Formula	Space group	Functional	Result
CuCd<sub>3</sub>O<sub>4</sub>	P-4m2	r2SCAN+U	K<sub>0</sub> 106 GPa
Fe<sub>3</sub>GaO<sub>4</sub>F<sub>4</sub>	P2<sub>1</sub>/m	r2SCAN+U	total magnetic moment per atom 0.42 μB/atom